When the Frank partial of interstitial type in C in Fd-3m, No. 227 (Burgers vector 1/3⟨111⟩, line along ⟨110⟩, fault plane (111), core structure: 5/7 ring, with every atom fourfold, dipole array with cores 13 Å apart) is calculated with DFT-r2SCAN (remark: not checked against measurements), the shortest C-C bond length at the dislocation core is 1.44 Å and the d_max(C–C) at the core is 1.80 Å.

When Cr substituting for Ga (Cr_Ga) in β-Ga2O3 (at the Ga site with 4 O neighbors (average distance 1.84 Å), spin moment 1 μB in the +2 charge state and 2 μB in the +1 charge state, with the +1 charge state in a metastable structure) is calculated with DFT-r2SCAN, the configuration coordinate displacement ΔQ for the +2/+1 transition is 1.73 amu^½ Å and the ΔR_max between charge states +2 and +1 is 0.10 Å.

We ran DFT-r2SCAN on N on O's site in amorphous InGaZnO4 of low density (5.53 g/cm³) (at an O site originally bonded to Ga at 1.90 Å, Zn at 2.02 Å, In at 2.11 Å, Zn at 2.12 Å) (remark: a learned potential made the glass; not checked against measurements, and a related check on crystals missed; one site in one model) and found that its incorporation energy of ½N2 into the O vacancy (initial charge 0, final charge -1, Fermi energy at the CBM, negative if exothermic) is 0.26 eV and its incorporation energy of ½N2 into the O vacancy (initial charge +2, final charge -1, Fermi energy at the CBM, negative if exothermic) is 0.72 eV.

We ran HSE06 + Boltzmann transport with a constant mean free path on LaNiC2 in Amm2, No. 38 (crystal structure from r²SCAN, cell edges a, b, c in order of increasing length) (remark: not checked against measurements) and found that its transverse orbital magnetoresistance Δρ/ρ at Bλ = 100 T nm (averaged over three axes) is 0.49 %, its transverse orbital magnetoresistance Δρ/ρ at Bλ = 1000 T nm (averaged over three axes) is 27 %, its orbital Δρ/ρ (B ∥ I, three-axis average, Bℓ = 100 T nm) is 0.27 % and its orbital Δρ/ρ (B ∥ I, three-axis average, Bℓ = 1000 T nm) is 16 %.

When a shorted SrNbO3(001)/PbZr0.5Ti0.5O3(001)/SrNbO3(001) MFM stack (tetragonal P4mm ferroelectric, SrO electrode termination) (17 cation planes thick, ending in (Zr,Ti)O2, ordered alloy, cubic perovskite SrNbO3 strained to fit the film, abrupt single-domain model) is calculated with r²SCAN+rVV10 (remark: not checked against measurements; carriers spilled into the film in r2SCAN+rVV10, so barriers and fields reflect a pinned band edge, not the interface), the zero-field out-of-plane polarisation of the structure at the centre of the film is 76.8 μC cm⁻².

When a Pca2_1 ZrO2 (001) slab in vacuum (6 cation layers) ([001] polar axis, 1×2 in-plane cell, 3 F⁻ per 53 Å² cell added to the positive side, each paired with one F replacing O on the negative side) is calculated with r²SCAN+rVV10 (remark: not checked against measurements), the Δd_1,2/d_bulk (cation layers counted from the positive-polarization face) is -0.2 %, the Δd_2,3/d_bulk (cation layers counted from the positive-polarization face) is 0.1 %, the Δd_3,4/d_bulk (cation layers counted from the positive-polarization face) is 0.1 %, the Δd_4,5/d_bulk (cation layers counted from the positive-polarization face) is 0.5 % and the Δd_5,6/d_bulk (cation layers counted from the positive-polarization face) is 0.4 %.

We ran CCSD(T)//ωB97X-D3(BJ) on the gas-phase ion-pair formation e⁻ + ZnHMe → ZnH⁺ + CH3⁻ + e⁻ (remark: not checked against measurements) and found that its 0 K thermochemical threshold energy is 10.99 eV.

When thermal ALD of RhAl on Al/Rh-terminated RhAl(110) from RhCl3, then Al(CH3)2Cl, then H2 (doses: 10 Pa for 2 s then 100 Pa for 10 s then 100 Pa for 10 s, with 5 s purges) is calculated with a mean-field microkinetic model on RPBE//rev-vdW-DF2 (worse than guessing on published processes) (remark: this model missed its lab check; growth from the precursor alone may be false; saturation is unsure, as dense layers rebuild the surface; self-limited growth, off the film's composition), the net Al GPC at 100 °C is 0.00 atoms/nm² and the net Rh GPC at 100 °C is 4.6 atoms/nm².